{"compound": "K2ThAu2Te4", "space_group": "C2/m, no. 12", "system": "selenium substituting for tellurium (next to 2 Au), 1 of 16 replaced", "method": "hybrid DFT (HSE06)", "calculated maximum bandgap in the neighbourhood of the Fermi energy [eV]": 1.431, "calculated HOMO-LUMO energy gap ΔE_HL [eV]": 1.431}
{"compound": "chalcopyrite CdGeP2", "space_group": "I-42d", "system": "As substituting for Ge, 1 in 8", "method": "DFT (r2SCAN)", "unit-cell edge length a [Å]": 5.776, "c [Å]": 10.87, "average nearest-neighbor distance at the 4-coordinate dopant site [Å]": 2.416, "ΔV/V (per-atom volumes) [%]": 0.944}